Calculated properties

amorphous Ga-Zn-O with Ga:Zn = 5:1, Ga atom (bonded to 5 O at 1.82 to 2.06 Å), defect-free quenched configuration #8; r2SCAN with semicore states (remark: such values missed their lab check; a learned potential made the glass); nuclear quadrupole coupling constant C_Q of ⁷¹Ga 16.2 MHz
amorphous In-Ga-O with In:Ga = 1:5, Ga atom (bonded to 4 O; 3.95 Å from the defect) at an O vacancy (charge +2; the missing O was bonded to 2 In and 2 Ga; nearest metals Ga at 1.7 Å, Ga at 2.2 Å, In at 2.5 Å, In at 2.9 Å and Ga at 3.1 Å); DFT (r2SCAN) (remark: such values missed their lab check; a learned potential made the glass; includes a lasting rearrangement of the glass); nuclear quadrupole coupling constant C_Q of ⁷¹Ga 25.0 MHz; quadrupolar asymmetry parameter ηQ 0.28
non-crystalline Ga2O3, Ga atom (bonded to 5 O at 1.88 to 1.97 Å), defect-free quenched configuration #5; r2SCAN with semicore states (remark: such values missed their lab check; a learned potential made the glass); nuclear quadrupole coupling constant C_Q of ⁷¹Ga 15.4 MHz
amorphous In-Ga-O with In:Ga = 1:2, Ga atom (bonded to 4 O; 3.59 Å from the defect) at interstitial H (charge -1; as H on metal; nearest metals Ga at 1.6 Å, In at 2.5 Å, Ga at 2.7 Å, Ga at 2.8 Å and In at 3.5 Å); HSE06 on r2SCAN geometries (remark: such values missed their lab check; a learned potential made the glass; usually not the lowest form at this charge; includes a lasting rearrangement of the glass); nuclear quadrupole coupling constant C_Q of ⁷¹Ga -16.1 MHz
amorphous In-Ga-Zn-O (In:Ga:Zn = 1:4:1), Ga atom (bonded to 5 O at 1.91 to 2.04 Å), defect-free quenched configuration #5; LAK on r2SCAN geometries (remark: such values missed their lab check; a learned potential made the glass); nuclear quadrupole coupling constant C_Q of ⁷¹Ga -11.5 MHz